First-principles data

[RPBE//rev-vdW-DF2] reaction Ir(cod)(Cp)* → Ir(cod)* + (Cp)* on Ir(211) precovered with 7.7 O per nm², 1.82 nm² cell, cod: 1,5-cyclooctadiene (remark: the clean surface's value is doubtful; the clean surface was searched harder than the layer; DFT didn't follow the whole path; it binds differently on the clean surface): ΔE_TS relative to the clean surface (gas-phase reference for both) = 1.10 eV